Calculated properties

| formula | symmetry | method | result | experiment |
|---|---|---|---|---|
| SrBi6V4O20 | P-1 | DFT-r2SCAN | 24 component of the elastic stiffness tensor in Voigt notation 4.4 GPa; 25 component of the elastic stiffness tensor in Voigt notation 3.9 GPa; 26 component of the elastic stiffness tensor in Voigt notation -0.7 GPa; 34 component of the elastic stiffness tensor in Voigt notation 5.8 GPa; 35 component of the elastic stiffness tensor in Voigt notation -5.1 GPa; 36 component of the elastic stiffness tensor in Voigt notation 8.2 GPa | - |
| Y₂Sc₅Ni₃ | #36 | DFT-r2SCAN | maximum spin moment within an atomic sphere 0.18 μ_B | - |
| LuCoGe | #62 | DFT-r2SCAN | G 74.5 GPa; elastic modulus (E) 182 GPa; Poisson's ratio (μ) 0.22; density ρ 10.2 g cm⁻³; modulus of hydrostatic compression 107 GPa; universal anisotropy 0.24 | - |
| La₆SnP₂Te₃ | #12 | r²SCAN+rVV10 | imaginary part of the interband dielectric function at 0.5 eV 9.3; imaginary part of the interband dielectric function at 0.75 eV 5.6; imaginary part of the interband dielectric function at 1 eV 5.9; imaginary part of the interband dielectric function at 1.25 eV 6.6; imaginary part of the interband dielectric function at 1.5 eV 6.4; imaginary part of the interband dielectric function at 2 eV 4.4 | - |
| SrLaCrSnO₆ | #7 | r²SCAN+U | theoretical bandgap 2.44 eV | - |
| NaLiTl₂Te₂ | #72 | r²SCAN+rVV10 | mean Bader effective charge Q_B of Na 0.82 e; mean Bader effective charge Q_B of Li 0.88 e; mean Bader effective charge Q_B of Tl 0.37 e; mean Bader effective charge Q_B of Te -1.22 e | - |
| Cu6AuSi2 | C2/m | DFT-r2SCAN | 11 component of the elastic stiffness tensor in Voigt notation 239 GPa; 12 component of the elastic stiffness tensor in Voigt notation 101 GPa; 13 component of the elastic stiffness tensor in Voigt notation 115 GPa; 22 component of the elastic stiffness tensor in Voigt notation 238 GPa; 23 component of the elastic stiffness tensor in Voigt notation 129 GPa; 33 component of the elastic stiffness tensor in Voigt notation 144 GPa | - |
| NaGe₃P₃ | #26 | DFT-r2SCAN | electron effective mass m_e* along the c direction 0.34 m0; electron mass parallel to the a-axis 0.43 m0; electron effective mass along the b axis 0.50 m0 | - |
| La₅O₄F₇ | #5 | DFT-r2SCAN | hole effective mass along the b axis 1.5 m0; hole eff. mass (c direction) 13 m0; a-axis hole effective mass 36 m0 | - |
| GeO2 | I-42d | DFT-r2SCAN | band gap pressure coefficient 31.8 meV/GPa; theoretical volume deformation potential of the band gap a_V -0.87 eV; theoretical change in the smallest direct energy gap per unit volumetric strain -2.90 eV; modulus of hydrostatic compression 27.5 GPa | GeO2 (rutile structure, P42/mnm): bulk modulus = 257.6 GPa (298 K, adiabatic) |
| KHPO₃F | #4 | r²SCAN with spin–orbit coupling | SOC-induced valence-band spin splitting 0.00 meV; energy separation of the spin-split conduction bands 0.00 meV | - |
| Rb₂K₂OsO₄ | #12 | r²SCAN shifted to the HSE06 gap | theoretical blueshift of the absorption onset from the bandgap 0.12 eV; direct absorption onset at α = 10 μm⁻¹ 4.43 eV; absorption coefficient at 589 nm from direct transitions 0.00 per μm; ideal solar conversion efficiency of a 0.5 micron thick PV cell without phonon-assisted absorption 5.1 % | - |